| Formula | System | Theory | Remark | Oxygen-17 quadrupolar coupling C_Q [MHz] |
|---|---|---|---|---|
| amorphous InGaZnO4 (cooled at 3 K/ps) | O atom (bonded to 2 Ga and 1 Zn; 3.04 Å from the defect) at an O vacancy holding one H (charge +1; as H on metal; the missing O was bonded to 1 Ga and 3 Zn; nearest metals Ga at 1.8 Å, Zn at 1.9 Å, Zn at 2.9 Å, Zn at 3.1 Å and Ga at 3.3 Å) | LAK on r2SCAN geometries | such values missed their lab check; a learned potential made the glass; includes a lasting rearrangement of the glass | 4.71 |